Computed values

When a complex of a N vacancy and substitutional Ge on the Si site in β-Si$_{3}$N$_{4}$ in P6$_{3}$/m (charge 0, spin 1/2, on the N site with 3 Si at a mean 1.73 Å, about Cs symmetry, nucleus: N with 3 Si at 1.74 to 1.75 Å, 1.74 Å from the atom with the most spin) is calculated with r²SCAN on HSE06 geometries, the ¹⁴N nuclear quadrupole coupling constant is -2.29 MHz and the Voronoi spin population of the atom is 0.022 electrons. When Al on Ga's site next to a vacancy of Ga in wurtzite GaN in P63mc (charge -1, spin 1, about C1 symmetry, nucleus: N with 3 Ga at 1.92 to 1.93 Å, with the most spin, mean of 2 alike) is calculated with r²SCAN on HSE06 geometries, the ¹⁴N nuclear quadrupole coupling constant is 3.53 MHz and the Voronoi spin population of the atom is 0.774 electrons.